ZrPt₂SSe₅ (#156)
functional: HSE06+D3(BJ)
theoretical minimum vertical band gap: 1.315 eV

La₃Cu₃Sb₄ (#220), under 4 GPa pressure
functional: HSE
theoretical minimum vertical band gap: 0.647 eV
median of the energy distribution of optical transitions: 2.544 eV

SOCl₂ (#14)
functional: r2SCAN+D3(BJ)
theoretical minimum vertical band gap: 3.961 eV

Ge5H10N2Te2 (C2/c), at 6 GPa
functional: sX-LDA
theoretical minimum vertical band gap: 2.256 eV